Computed values

When the reaction Rh(cod)(Cp)* → Rh(cyclo[CCHCHCHCH])(cod)* + H* on Rh(111) precovered with 1.3 (Cp) per nm² (1.57 nm² cell, cod: 1,5-cyclooctadiene) is calculated with harmonic transition-state theory on optB88-vdW//rev-vdW-DF2 (remark: the same calculation in rev-vdW-DF2 missed its lab check on clean surfaces' barriers; any barrier to entering the layer is left out; may be too fast, as any rise to the separated fragments isn't counted), the log10(reaction probability per collision from the gas) at 300 °C, site blocking by the layer ignored is 0.0.

We ran harmonic transition-state theory on RPBE//rev-vdW-DF2 on the surface reaction Si$_2$H$_6$_ads → SiH$_3$SiH$_2$_ads + H_ads on Ru(0001) with 5.9 × 10¹⁴ cm⁻² of preadsorbed O (1.02 nm² cell) and found that its log10(reaction probability per collision from the gas) at 300 °C, site blocking by the layer ignored is 0.0.

We ran harmonic transition-state theory on optB88-vdW//rev-vdW-DF2 on the reaction Cu(iPr-amd)* → Cu(CH3CH(CH2)NC(CH3)NCH(CH3)CH3)* + H* on Al-terminated θ-CuAl2(001) precovered with 3.8 CH3 per nm² (1.83 nm² cell, iPr-amd: N,N'-diisopropylacetamidinate) (remark: the same calculation in rev-vdW-DF2 missed its lab check on clean surfaces' barriers; the surface itself rearranges; the search may have missed a lower arrangement of the layer; may be too fast, as any rise to the separated fragments isn't counted) and found that its log10(reaction probability per collision from the gas) at 300 °C, site blocking by the layer ignored is 0.0.

We ran harmonic transition-state theory on rev-vdW-DF2 on the reaction N2H4* → 2 NH2* on Mo(110) precovered with 3.6 Br per nm² (1.12 nm² cell) (remark: this method missed its lab check on clean surfaces' barriers; any barrier to entering the layer is left out) and found that its log10(reaction probability per collision from the gas) at 300 °C, site blocking by the layer ignored is 0.0.

When SiI$_2$_ads → SiI_ads + I_ads on silicon-terminated tetragonal MoSi$_2$(112) is calculated with harmonic transition-state theory on r²SCAN+rVV10//rev-vdW-DF2 (remark: the same calculation in rev-vdW-DF2 missed its lab check on barriers), the log10 of the reaction probability per gas-surface collision at 300 °C is 0.0.

When the reaction chd* → cyclo[CH2CHCHCHCHCH]* + H* on Ir(111) precovered with 11.6 F per nm² (1.03 nm² cell, chd: 1,3-cyclohexadiene) is calculated with harmonic transition-state theory on RPBE//rev-vdW-DF2 (remark: any barrier to entering the layer is left out; may be too fast, as any rise to the separated fragments isn't counted), the log10(reaction probability per collision from the gas) at 300 °C, site blocking by the layer ignored is -5.5.